DFT results

Within HSE, a nitrogen–scandium defect pair (N_O–Sc_Hf) in m-hafnium oxide (charge -1, spin 1/2, on the O site with 4 Hf at a mean 2.20 Å, about C1 symmetry, nucleus: O with 3 Hf at 2.04 to 2.16 Å, 2.78 Å from the atom with the most spin) (remark: this charge is never the stable one) is found to have a p contribution to the site's PAW-sphere spin magnetisation of 0.027 electrons.

Within optB88-vdW//rev-vdW-DF2, the reaction Ni(iPr-dad)2(g) + Al(CH3)3(g) → NiAl(s) + 4 CH3CH(CH3)NCH2(g) + 2/3 CH3CCH(g) + 1/2 C2H4(g) + 1/6 H2(g) (iPr-dad: 1,4-diisopropyl-1,4-diazabutadiene) (remark: this method missed its lab check, putting depositions too far uphill) is found to have an E_elec(products) − E_elec(reactants) of 2.26 eV, a Gibbs free energy of reaction at 200 °C and 1 bar partial pressure of each gas of -0.59 eV, a Gibbs free energy of reaction at 300 °C and 1 bar partial pressure of each gas of -1.14 eV and a Gibbs free energy of reaction at 400 °C and 1 bar partial pressure of each gas of -1.68 eV.

ZrO₂ (polar orthorhombic, No. 29) doped with Y and Nb on 6.25% and 6.25% of the cation sites respectively ((001) film at +2% biaxial strain, one quasi-random Zr28Y2Nb2O64 cell, lowest unconstrained path found for polarization reversal in 32 formula units) was studied in DFT-LDA (remark: not checked against measurements; the path passes a structure below both polar states; its saddle is one of uniform reversal), where its polarisation switching barrier equals 21.2 meV per formula unit.

centrosymmetric orthorhombic (Pbcn) HfO₂ with Sr dopants on 6.25% and Ta dopants on 12.5% of the metal sites (stress-free, one quasi-random Hf26Ta4Sr2O64 cell) was studied in r2SCAN+rVV10, where its mean qB(Ta) equals 3.04 e, its mean qB(Hf) equals 2.73 e, its mean qB(Sr) equals 1.61 e and its mean qB(O) equals -1.35 e.